Relaxed structures from a DFT study of interstitial C near the interface of Al2O3 on 4H-SiC(0001)

They can include metastable forms and reference structures, such as a clean host or a free molecule. Learned potentials proposed many of the starting structures, and made any amorphous part.

A periodic cell (Al50C76H4O81Si75, charge -2), relaxed in r2SCAN:
286
Lattice="11.0974 0 0 -0.4268 11.0892 0 0.2194 0.2714 24.2736" pbc="T T T"
C 8.162 0.802 0.135
C 10.304 3.112 0.249
C 7.3 3.76 0.197
C 4.284 4.472 0.221
C 6.461 6.676 0.221
C 0.411 8.203 0.21
C 5.563 9.654 0.207
C 0.012 0.154 0.285
C 5.169 1.55 0.346
C 3.41 7.568 0.335
C 8.659 8.943 0.266
C 2.603 10.531 0.31
C 2.216 2.372 0.378
C 1.263 5.262 0.386
C 9.436 5.998 0.432
Si 6.475 0.287 0.81
Si 8.591 2.534 0.782
Si 4.727 6.223 0.781
Si 6.873 8.424 0.782
Si 0.852 9.932 0.803
Si 0.451 1.878 0.884
Si 5.605 3.301 0.86
Si 7.708 5.467 0.885
Si 1.677 7.038 0.875
Si 3.911 9.252 0.944
Si 8.983 10.709 0.882
Si 3.484 1.115 1.01
Si 2.626 4.089 0.995
Si 9.896 7.718 0.982
Si 10.685 4.765 1.062
C 6.461 0.324 2.741
C 8.59 2.545 2.73
C 4.726 6.26 2.725
C 6.896 8.462 2.718
C 0.9 9.963 2.739
C 0.489 1.841 2.788
C 5.6 3.298 2.769
C 7.722 5.494 2.786
C 1.742 6.998 2.788
C 9.87 7.731 2.844
C 3.885 9.244 2.813
C 9.009 10.69 2.778
C 3.468 1.098 2.852
C 2.608 4.061 2.853
C 10.706 4.77 2.897
Si 1.747 0.587 3.411
Si 9.865 1.33 3.392
Si 6.888 2.053 3.372
Si 3.905 2.826 3.443
Si 8.986 4.259 3.431
Si 6.012 5.026 3.392
Si 3.038 5.791 3.421
Si 8.151 7.227 3.402
Si 5.178 7.979 3.369
Si 2.173 8.729 3.403
Si 10.295 9.467 3.407
Si 7.306 10.185 3.383
Si 4.339 10.947 3.429
Si 0.904 3.544 3.465
Si 0.051 6.506 3.463
C 1.759 0.578 5.307
C 9.872 1.326 5.298
C 6.885 2.056 5.283
C 3.901 2.808 5.328
C 0.913 3.536 5.344
C 9.006 4.269 5.322
C 6.021 5.024 5.294
C 3.044 5.77 5.317
C 0.058 6.497 5.341
C 8.159 7.233 5.3
C 5.178 7.975 5.281
C 2.185 8.716 5.306
C 10.303 9.462 5.303
C 7.31 10.185 5.286
C 4.329 10.937 5.314
Si 6.465 0.331 5.916
Si 3.469 1.074 5.929
Si 0.483 1.806 5.938
Si 8.584 2.547 5.928
Si 5.615 3.297 5.922
Si 2.621 4.04 5.946
Si 10.721 4.766 5.947
Si 7.731 5.511 5.925
Si 4.752 6.257 5.928
Si 1.765 6.992 5.948
Si 9.868 7.734 5.928
Si 6.882 8.465 5.919
Si 3.899 9.206 5.924
Si 0.91 9.943 5.934
Si 9.018 10.687 5.917
C 6.463 0.325 7.797
C 3.474 1.068 7.812
C 0.494 1.798 7.823
C 8.588 2.544 7.816
C 5.623 3.296 7.808
C 2.626 4.029 7.831
C 10.729 4.76 7.83
C 7.745 5.513 7.807
C 4.757 6.251 7.815
C 1.771 6.976 7.834
C 9.875 7.73 7.806
C 6.885 8.462 7.803
C 3.901 9.202 7.82
C 0.92 9.928 7.819
C 9.023 10.683 7.804
Si 8.16 0.814 8.437
Si 5.19 1.564 8.421
Si 10.3 3.026 8.441
Si 4.34 4.523 8.445
Si 9.451 6.009 8.448
Si 8.59 8.955 8.44
Si 10.739 11.154 8.445
Si 2.206 2.3 8.451
Si 7.327 3.801 8.455
Si 1.34 5.25 8.471
Si 6.468 6.737 8.453
Si 3.478 7.476 8.462
Si 0.485 8.202 8.457
Si 5.615 9.691 8.452
Si 2.62 10.435 8.46
C 8.149 0.805 10.327
C 5.195 1.571 10.287
C 10.296 3.005 10.319
C 4.346 4.511 10.337
C 9.469 6.015 10.316
C 6.475 6.731 10.33
C 0.495 8.179 10.346
C 8.591 8.955 10.314
C 5.618 9.688 10.345
C 10.751 11.131 10.33
C 2.219 2.297 10.356
C 7.343 3.815 10.363
C 1.341 5.226 10.379
C 3.475 7.47 10.358
C 2.625 10.438 10.366
Si 0.498 1.778 10.91
Si 8.581 2.524 10.901
Si 5.644 3.287 10.914
Si 9.019 10.669 10.913
Si 6.439 0.326 10.963
Si 3.509 1.078 10.953
Si 2.643 4.021 10.955
Si 10.697 4.743 10.961
Si 7.788 5.565 11.028
Si 4.78 6.244 10.953
Si 1.77 6.946 10.979
Si 9.87 7.732 10.961
Si 6.89 8.447 10.996
Si 3.92 9.195 10.955
Si 0.925 9.885 10.986
H 0.539 1.734 12.382
H 4.759 6.215 12.441
O 10.555 4.659 12.542
O 9.092 10.723 12.542
O 6.245 0.415 12.598
O 3.671 1.158 12.63
O 8.477 2.448 12.553
O 5.647 3.195 12.575
O 2.801 4 12.624
O 7.952 5.748 12.642
O 1.844 6.888 12.631
O 9.754 7.876 12.609
O 6.92 8.32 12.593
O 3.904 9.305 12.585
O 0.897 9.65 12.623
Al 4.31 10.847 13.45
Al 4.075 2.88 13.536
Al 8.094 7.405 13.557
Al 6.935 2.313 13.729
Al 9.415 4.009 13.711
Al 10.183 9.361 13.718
Al 9.616 0.974 13.783
Al 1.962 8.362 13.778
Al 2.601 5.335 14.01
O 10.388 2.539 14.144
O 10.516 11.036 14.429
O 8.007 0.995 14.589
O 5.192 1.943 14.624
O 7.776 3.724 14.562
O 8.688 8.876 14.606
O 2.712 10.045 14.563
O 3.998 4.313 14.685
O 2.855 6.976 14.784
O 0.441 8.614 14.787
O 2.067 1.6 14.888
O 1.287 4.457 14.941
Al 1.133 10.988 14.893
Al 0.748 2.718 15.107
O 9.803 5.111 15.115
O 5.147 10.554 15.112
O 7.691 6.745 15.216
Al 7.959 5.062 15.744
Al 6.74 11.155 15.773
Al 0.198 5.421 15.993
Al 3.847 9.556 15.989
Al 4.799 1.252 16.215
Al 8.188 8.334 16.232
Al 4.482 4.219 16.38
O 4.715 8.054 16.474
Al 3.033 7.063 16.615
Al 0.414 8.49 16.631
O 0.637 10.553 16.614
O 10.997 2.246 16.654
O 6.263 4.264 16.703
O 1.039 6.784 16.69
O 2.37 8.792 16.805
O 6.446 1.319 16.891
O 7.446 9.999 16.854
O 3.492 11.027 17.014
O 4.067 2.619 17.114
O 3.218 5.244 17.084
O 9.746 8.422 17.141
O 8.816 4.96 17.379
Al 0.277 0.795 17.571
O 0.357 4.555 17.567
O 7.274 7.46 17.632
Al 6.897 2.885 17.705
Al 10.059 3.464 17.76
Al 1.978 10.292 17.863
O 8.572 2.511 18.077
Al 5.566 7.875 18.058
Al 1.913 4.992 18.334
O 1.88 0.909 18.415
Al 8.428 6.357 18.397
O 3.536 7.191 18.541
O 9.667 11.145 18.52
Al 3.275 1.991 18.571
O 0.64 8.849 18.597
Al 7.171 10.31 18.634
O 5.551 9.592 18.723
Al 9.926 8.884 19.008
O 2.37 3.415 19.19
O 10.647 2.58 19.285
O 6.133 3.374 19.312
O 2.79 9.711 19.318
Al 9.219 1.369 19.428
C 4.842 6.663 19.395
O 9.711 7.061 19.378
Al 2.068 7.949 19.366
O 4.581 1.114 19.537
O 7.389 0.785 19.561
O 1.537 6.142 19.622
O 8.159 9.233 19.576
Al 4.314 10.416 19.631
O 7.763 5.582 19.817
Al 6.071 5.118 19.851
Al 1.011 2.811 20.201
Al 5.991 1.99 20.428
Al 9.328 6.275 20.938
O 10.168 9.474 20.897
O 1.608 1.365 21.093
O 2.575 7.89 21.091
O 9.688 0.933 21.154
Al 4.149 7.018 21.204
O 0.673 4.153 21.259
Al 1.47 5.878 21.425
Al 8.441 9.165 21.375
O 4.374 10.117 21.375
O 4.513 2.598 21.617
Al -0.161 11.13 21.573
O 10.965 6.89 21.704
O 7.279 2.286 21.776
O 6.272 5.062 21.83
O 3.326 5.492 21.76
O 8.202 7.387 21.76
O 5.602 7.842 21.915
O 9.2 4.694 21.983
O 1.089 9.839 22.02
O 7.175 10.318 21.974
Al 3.077 1.538 22.128
Al 2.781 9.452 22.115
Al 8.352 0.869 22.37
Al 7.599 3.939 22.469
Al 6.771 6.729 22.542
Al -0.086 8.539 22.493
Al 5.629 9.557 22.52
Al 4.052 4.128 22.626
Al 10.811 4.22 22.747
O 9.335 9.208 23.118
O 2.954 11.135 23.105
O 11.125 0.691 23.174
O 2.669 2.893 23.194
O 3.561 8.291 23.225
O 1.12 5.341 23.254
H 5.362 1.814 23.527
H 9.72 6.314 23.617

A periodic cell (Al50C76H4O81Si75, charge -1, net moment 1 μB), relaxed in r2SCAN:
286
Lattice="11.0974 0 0 -0.4268 11.0892 0 0.2194 0.2714 24.2736" pbc="T T T"
C 8.17 0.795 0.145
C 7.313 3.744 0.224
C 4.291 4.45 0.231
C 6.478 6.659 0.239
C 0.422 8.184 0.21
C 5.574 9.65 0.201
C 0.013 0.138 0.282
C 5.174 1.536 0.348
C 10.313 3.092 0.252
C 3.423 7.53 0.329
C 8.67 8.929 0.262
C 2.611 10.508 0.312
C 2.215 2.348 0.396
C 1.263 5.244 0.384
C 9.442 5.984 0.439
Si 6.484 0.281 0.817
Si 8.601 2.519 0.801
Si 4.744 6.198 0.795
Si 6.883 8.41 0.787
Si 0.852 9.915 0.802
Si 0.451 1.858 0.898
Si 5.615 3.283 0.871
Si 7.72 5.451 0.906
Si 1.682 7.015 0.886
Si 3.926 9.23 0.934
Si 8.987 10.694 0.888
Si 3.491 1.095 1.016
Si 2.626 4.071 1.004
Si 9.903 7.701 0.984
Si 10.688 4.748 1.067
C 6.461 0.308 2.743
C 8.592 2.528 2.741
C 4.729 6.24 2.728
C 6.897 8.449 2.719
C 0.9 9.948 2.735
C 0.487 1.822 2.794
C 5.601 3.28 2.775
C 7.725 5.478 2.798
C 1.74 6.98 2.791
C 9.87 7.716 2.844
C 3.885 9.22 2.8
C 9.008 10.674 2.78
C 3.469 1.08 2.853
C 2.606 4.044 2.856
C 10.705 4.753 2.9
Si 1.747 0.571 3.412
Si 9.863 1.312 3.401
Si 6.888 2.036 3.379
Si 3.906 2.809 3.445
Si 8.987 4.242 3.44
Si 6.014 5.008 3.399
Si 3.038 5.774 3.424
Si 8.152 7.213 3.406
Si 5.18 7.961 3.37
Si 2.171 8.712 3.399
Si 10.294 9.452 3.408
Si 7.306 10.17 3.388
Si 4.339 10.927 3.426
Si 0.902 3.527 3.469
Si 0.049 6.489 3.464
C 1.755 0.563 5.305
C 9.867 1.31 5.302
C 6.88 2.038 5.287
C 3.898 2.792 5.327
C 0.908 3.521 5.344
C 9.001 4.253 5.327
C 6.017 5.008 5.297
C 3.04 5.754 5.316
C 0.051 6.482 5.34
C 8.153 7.22 5.302
C 5.174 7.96 5.279
C 2.181 8.702 5.3
C 10.299 9.447 5.302
C 7.305 10.169 5.289
C 4.324 10.918 5.31
Si 6.458 0.313 5.919
Si 3.465 1.058 5.925
Si 0.477 1.792 5.937
Si 8.578 2.53 5.931
Si 5.611 3.28 5.923
Si 2.617 4.024 5.942
Si 10.715 4.751 5.946
Si 7.725 5.496 5.927
Si 4.748 6.241 5.927
Si 1.759 6.977 5.942
Si 9.862 7.72 5.926
Si 6.876 8.45 5.921
Si 3.893 9.19 5.92
Si 0.906 9.929 5.929
Si 9.011 10.671 5.918
C 6.451 0.307 7.802
C 3.467 1.055 7.807
C 0.484 1.786 7.82
C 8.577 2.528 7.818
C 5.615 3.281 7.809
C 2.619 4.014 7.825
C 10.718 4.746 7.826
C 7.737 5.499 7.808
C 4.75 6.236 7.814
C 1.76 6.963 7.825
C 9.864 7.718 7.803
C 6.874 8.447 7.808
C 3.891 9.186 7.816
C 0.911 9.918 7.813
C 9.011 10.669 7.804
Si 8.147 0.799 8.438
Si 5.18 1.55 8.421
Si 2.195 2.284 8.444
Si 10.289 3.011 8.438
Si 4.332 4.509 8.438
Si 9.442 5.997 8.444
Si 0.473 8.191 8.443
Si 8.579 8.942 8.439
Si 2.612 10.423 8.45
Si 10.727 11.143 8.436
Si 7.319 3.788 8.454
Si 1.33 5.234 8.455
Si 6.46 6.721 8.456
Si 3.467 7.461 8.451
Si 5.601 9.673 8.455
C 8.129 0.789 10.332
C 5.182 1.56 10.289
C 10.28 2.992 10.317
C 4.334 4.498 10.329
C 9.459 6.006 10.314
C 6.465 6.714 10.339
C 3.457 7.452 10.346
C 0.48 8.175 10.328
C 8.575 8.943 10.315
C 10.732 11.124 10.32
C 2.204 2.284 10.351
C 7.332 3.805 10.364
C 1.328 5.209 10.355
C 5.594 9.665 10.357
C 2.613 10.431 10.356
Si 0.482 1.768 10.905
Si 8.564 2.51 10.898
Si 5.632 3.276 10.906
Si 2.629 4.008 10.93
Si 10.69 4.731 10.946
Si 4.763 6.229 10.946
Si 1.745 6.93 10.941
Si 3.888 9.172 10.946
Si 9.003 10.659 10.908
Si 6.415 0.305 10.967
Si 3.496 1.072 10.951
Si 7.784 5.551 11.03
Si 9.86 7.726 10.953
Si 6.877 8.431 11
Si 0.909 9.886 10.952
H 0.52 1.72 12.379
H 4.728 6.2 12.436
O 10.572 4.655 12.529
O 9.083 10.724 12.542
O 6.199 0.365 12.599
O 3.654 1.159 12.634
O 8.455 2.444 12.556
O 5.633 3.2 12.572
O 2.783 3.998 12.604
O 1.784 6.876 12.591
O 9.754 7.884 12.604
O 6.915 8.301 12.6
O 3.797 9.264 12.593
O 0.887 9.675 12.595
O 7.978 5.722 12.654
Al 4.263 10.832 13.438
Al 4.062 2.905 13.532
Al 8.106 7.405 13.554
Al 6.915 2.35 13.746
Al 9.383 4.053 13.677
Al 1.979 8.428 13.662
Al 10.165 9.4 13.69
Al 9.581 1.011 13.763
Al 2.549 5.352 13.915
O 10.35 2.576 14.143
O 10.473 11.072 14.435
O 7.976 1.015 14.589
O 5.186 2.007 14.638
O 7.756 3.75 14.565
O 2.86 7.01 14.646
O 8.708 8.868 14.607
O 2.702 10.08 14.57
O 3.951 4.356 14.684
O 0.475 8.719 14.765
O 2.035 1.594 14.891
O 1.271 4.476 14.922
Al 1.088 10.978 14.884
Al 0.727 2.729 15.079
O 9.771 5.173 15.065
O 5.116 10.597 15.118
O 7.65 6.778 15.231
Al 7.943 5.091 15.732
Al 6.714 11.179 15.776
Al 0.162 5.441 15.945
Al 3.811 9.622 15.979
Al 4.779 1.303 16.21
Al 8.18 8.339 16.218
Al 4.47 4.284 16.368
Al 2.931 7.09 16.392
O 4.648 8.082 16.4
O 10.996 2.291 16.648
O 1.02 6.83 16.56
Al 0.384 8.533 16.603
O 0.615 10.556 16.628
O 6.245 4.31 16.717
O 7.41 9.977 16.832
O 6.426 1.349 16.904
O 2.386 8.774 16.863
O 3.453 11.078 17.014
O 4.041 2.682 17.11
O 3.259 5.416 17.122
O 9.728 8.411 17.154
O 8.836 4.998 17.339
Al 0.242 0.828 17.561
O 0.359 4.618 17.551
Al 6.879 2.923 17.718
Al 10.058 3.504 17.75
O 7.204 7.413 17.679
Al 5.539 7.982 17.922
Al 1.949 10.32 17.884
O 8.559 2.572 18.086
Al 1.929 4.989 18.303
O 1.85 0.925 18.43
Al 8.462 6.362 18.396
O 9.583 11.202 18.466
Al 3.272 1.995 18.559
O 0.672 8.873 18.605
Al 7.249 10.338 18.63
O 5.607 9.607 18.726
O 4.146 7.281 18.823
Al 9.963 8.85 19.034
O 2.369 3.431 19.163
O 10.657 2.611 19.262
O 6.156 3.41 19.347
O 2.859 9.726 19.276
Al 9.207 1.428 19.426
O 9.762 7.055 19.366
Al 2.182 8.011 19.356
O 4.591 1.139 19.532
O 1.728 6.222 19.537
O 7.395 0.803 19.561
O 8.192 9.216 19.566
Al 4.37 10.446 19.636
O 7.936 5.495 19.827
C 4.818 6.482 19.809
Al 6.235 5.126 19.979
Al 1.016 2.82 20.187
Al 6.005 2.017 20.447
Al 9.366 6.246 20.928
O 10.193 9.498 20.883
O 9.72 0.978 21.135
O 1.614 1.381 21.095
O 2.588 7.946 21.079
O 0.683 4.194 21.214
Al 1.476 5.893 21.399
Al 8.476 9.165 21.372
O 4.406 10.135 21.382
O 4.508 2.601 21.633
Al 4.082 7.053 21.568
Al -0.153 11.143 21.572
O 11.012 6.906 21.656
O 8.24 7.383 21.727
O 7.306 2.303 21.787
O 6.378 5.094 21.861
O 3.244 5.477 21.888
O 9.245 4.69 22.017
O 5.657 7.913 21.998
O 1.101 9.859 22.035
O 7.241 10.357 21.956
Al 3.083 1.526 22.133
Al 2.795 9.469 22.131
Al 8.41 0.9 22.382
Al 7.649 3.941 22.516
Al -0.057 8.537 22.501
Al 5.711 9.632 22.513
Al 6.828 6.763 22.565
Al 3.995 4.09 22.672
Al 10.841 4.199 22.75
O 9.353 9.185 23.111
O 2.977 11.119 23.103
O 11.085 0.673 23.174
O 2.639 2.865 23.203
O 3.488 8.118 23.174
O 1.081 5.348 23.26
H 5.375 1.803 23.529
H 9.717 6.291 23.625

A periodic cell (Al50C76H4O81Si75, charge +2), relaxed in HSE06:
286
Lattice="11.0974 0 0 -0.4268 11.0892 0 0.2194 0.2714 24.2736" pbc="T T T"
C 8.147 0.873 0.164
C 10.3 3.159 0.243
C 7.284 3.812 0.216
C 4.234 4.519 0.235
C 6.449 6.736 0.247
C 0.419 8.254 0.247
C 0.048 0.188 0.339
C 5.14 1.584 0.34
C 8.671 9.009 0.276
C 5.527 9.692 0.285
C 2.181 2.391 0.412
C 1.254 5.311 0.403
C 9.424 6.051 0.445
C 3.403 7.61 0.356
C 2.563 10.536 0.411
Si 6.444 0.334 0.849
Si 8.573 2.596 0.821
Si 4.704 6.265 0.815
Si 6.856 8.476 0.827
Si 5.571 3.337 0.862
Si 7.692 5.514 0.921
Si 1.685 7.07 0.926
Si 8.975 10.77 0.882
Si 0.414 1.936 0.971
Si 2.598 4.123 1.046
Si 9.882 7.761 1.021
Si 3.888 9.275 1.026
Si 0.843 9.952 0.951
Si 3.481 1.142 1.05
Si 10.672 4.813 1.088
C 8.571 2.579 2.748
C 4.707 6.284 2.741
C 6.885 8.492 2.74
C 6.438 0.357 2.759
C 0.461 1.868 2.833
C 5.574 3.324 2.769
C 7.701 5.523 2.804
C 1.723 7.023 2.816
C 0.874 9.976 2.821
C 9.001 10.728 2.772
C 3.444 1.123 2.881
C 2.582 4.081 2.883
C 10.686 4.797 2.913
C 9.849 7.76 2.865
C 3.86 9.263 2.868
Si 9.834 1.359 3.428
Si 6.862 2.084 3.391
Si 5.989 5.045 3.411
Si 8.129 7.249 3.431
Si 5.162 7.998 3.401
Si 7.288 10.216 3.398
Si 1.728 0.612 3.458
Si 3.886 2.849 3.471
Si 0.881 3.573 3.504
Si 8.963 4.287 3.458
Si 3.021 5.811 3.452
Si 0.03 6.529 3.489
Si 2.154 8.741 3.462
Si 10.262 9.491 3.451
Si 4.318 10.971 3.464
C 1.731 0.589 5.335
C 9.84 1.336 5.32
C 6.855 2.067 5.295
C 3.876 2.818 5.347
C 8.978 4.279 5.34
C 5.995 5.028 5.306
C 3.017 5.777 5.336
C 8.13 7.239 5.317
C 5.153 7.979 5.298
C 2.154 8.718 5.338
C 10.265 9.47 5.328
C 7.283 10.196 5.293
C 4.301 10.946 5.336
C 0.885 3.548 5.368
C 0.026 6.506 5.356
Si 6.436 0.339 5.931
Si 3.443 1.085 5.947
Si 8.55 2.555 5.947
Si 5.588 3.303 5.942
Si 7.699 5.515 5.946
Si 4.728 6.256 5.943
Si 9.835 7.738 5.946
Si 6.854 8.471 5.931
Si 3.872 9.209 5.937
Si 0.877 9.947 5.95
Si 8.981 10.695 5.936
Si 0.452 1.817 5.957
Si 2.596 4.046 5.968
Si 10.689 4.775 5.967
Si 1.732 6.991 5.965
C 6.426 0.314 7.812
C 3.441 1.064 7.824
C 0.459 1.796 7.835
C 8.548 2.538 7.833
C 5.591 3.285 7.827
C 10.691 4.754 7.844
C 7.707 5.503 7.83
C 4.728 6.233 7.827
C 1.727 6.958 7.841
C 9.835 7.721 7.82
C 6.848 8.454 7.813
C 3.862 9.187 7.823
C 0.88 9.919 7.824
C 8.982 10.676 7.817
C 2.596 4.019 7.851
Si 8.12 0.806 8.444
Si 5.156 1.554 8.431
Si 10.261 3.018 8.445
Si 3.436 7.45 8.441
Si 8.55 8.944 8.441
Si 5.571 9.674 8.447
Si 2.583 10.427 8.441
Si 10.7 11.149 8.432
Si 2.171 2.289 8.461
Si 7.288 3.788 8.476
Si 4.31 4.505 8.463
Si 1.302 5.23 8.479
Si 9.413 5.997 8.458
Si 6.431 6.731 8.463
Si 0.445 8.188 8.452
C 8.103 0.778 10.342
C 5.158 1.542 10.303
C 10.254 2.984 10.319
C 9.425 5.992 10.333
C 3.418 7.415 10.319
C 0.448 8.156 10.344
C 8.541 8.932 10.322
C 5.547 9.647 10.347
C 2.578 10.418 10.338
C 10.707 11.118 10.307
C 2.181 2.269 10.374
C 7.301 3.786 10.399
C 4.318 4.476 10.363
C 1.298 5.184 10.387
C 6.431 6.718 10.353
Si 6.386 0.279 10.94
Si 3.473 1.047 10.942
Si 0.451 1.757 10.895
Si 8.551 2.497 10.906
Si 4.729 6.217 10.945
Si 1.72 6.903 10.949
Si 9.825 7.71 10.948
Si 3.826 9.13 10.884
Si 0.877 9.877 10.923
Si 8.987 10.648 10.879
Si 5.607 3.243 10.959
Si 2.615 3.986 10.965
Si 10.654 4.713 10.962
Si 7.74 5.538 11.018
Si 6.834 8.438 10.99
H 0.453 1.697 12.374
H 4.688 6.214 12.438
O 10.502 4.624 12.547
O 3.658 9.153 12.525
O 9.108 10.685 12.52
O 6.197 0.254 12.585
O 3.649 1.079 12.632
O 8.507 2.402 12.577
O 5.618 3.077 12.631
O 2.8 3.952 12.642
O 7.874 5.737 12.642
O 1.798 6.844 12.603
O 9.696 7.868 12.621
O 6.874 8.386 12.626
O 0.843 9.673 12.573
Al 4.191 10.694 13.358
Al 8.072 7.348 13.462
Al 4.035 2.758 13.606
Al 2.007 8.413 13.593
Al 10.218 9.406 13.597
Al 9.634 0.989 13.722
Al 9.395 3.934 13.701
Al 6.931 2.198 13.766
Al 2.618 5.317 13.915
O 10.379 2.52 14.216
O 10.53 11.043 14.4
O 7.983 0.779 14.463
O 8.495 9.028 14.503
O 2.713 10.074 14.516
O 7.777 3.634 14.592
Al 7.014 10.179 14.574
O 5.255 1.81 14.703
O 3.974 4.253 14.737
O 2.952 6.983 14.656
O 0.447 8.621 14.684
O 5.216 10.004 14.703
O 2.105 1.66 14.806
Al 1.168 11.042 14.777
O 1.311 4.484 14.945
Al 0.778 2.749 15.082
O 9.785 5.062 15.121
O 7.783 6.754 15.192
Al 7.981 5.018 15.707
Al 3.954 9.424 15.843
Al 0.186 5.42 15.943
Al 8.175 8.273 16.185
Al 4.984 1.307 16.343
Al 4.503 4.269 16.403
Al 2.916 7.037 16.407
O 7.128 9.781 16.376
Al 0.46 8.542 16.485
O 0.779 10.614 16.534
O 1.047 6.806 16.572
O 11.118 2.303 16.711
O 6.29 4.277 16.717
O 4.596 7.878 16.746
O 2.399 8.769 16.699
O 3.765 10.92 16.868
O 9.781 8.456 16.99
O 4.161 2.665 17.185
O 3.304 5.411 17.208
O 6.494 1.277 17.289
O 8.797 4.861 17.385
Al 0.526 0.847 17.548
O 0.334 4.663 17.602
O 7.295 7.342 17.664
Al 2.194 10.325 17.68
Al 6.977 3.004 17.814
Al 10.101 3.462 17.79
Al 6.715 10.737 17.761
Al 5.663 7.842 18.145
O 8.605 2.455 18.246
O 2.154 0.91 18.337
Al 1.912 5.056 18.317
Al 8.574 6.334 18.351
O 0.653 8.947 18.508
O 10.037 11.21 18.631
Al 3.388 2.102 18.67
O 8.165 9.497 18.725
O 5.581 9.619 18.705
Al 9.997 8.997 18.845
O 2.384 3.491 19.189
O 2.93 9.641 19.157
O 10.706 2.678 19.335
O 9.737 7.229 19.322
Al 9.451 1.361 19.449
O 6.188 3.583 19.375
O 1.778 6.365 19.511
Al 1.865 8.199 19.517
O 7.364 11.305 19.472
O 4.73 1.215 19.622
O 5.228 6.653 19.573
Al 4.355 10.477 19.7
O 8.023 5.595 19.828
C 7.811 10.076 19.782
Al 6.349 5.264 20.026
Al 1.052 2.914 20.24
Al 5.736 2.404 20.652
O 9.992 9.551 20.732
Al 9.374 6.413 20.92
O 1.404 1.359 21.036
O 2.725 7.997 21.045
O 0.735 4.305 21.234
Al 4.243 7.073 21.151
O 9.633 0.967 21.252
Al 1.551 5.975 21.416
O 4.323 10.175 21.424
Al 10.798 11.074 21.423
O 4.545 3.098 21.595
O -0.035 7.007 21.628
Al 8.391 9.329 21.575
O 7.26 2.391 21.715
O 3.367 5.621 21.691
O 8.218 7.533 21.726
O 6.458 5.255 21.833
O 1.039 9.766 21.783
O 5.625 7.936 21.872
O 9.267 4.829 22.016
Al 2.766 9.495 22.181
O 7.086 10.44 22.191
Al 8.228 0.99 22.443
Al 7.668 4.05 22.517
Al 6.819 6.872 22.594
Al -0.031 8.543 22.61
Al 5.533 9.616 22.63
Al 2.082 1.281 22.673
Al 3.873 4.214 22.691
Al 10.853 4.344 22.765
O 9.399 9.327 23.126
O 0.46 0.688 23.167
O 2.55 2.889 23.202
O 2.76 11.07 23.204
O 1.175 5.435 23.256
O 3.583 8.343 23.258
H 5.264 1.841 23.523
H 9.684 6.351 23.629
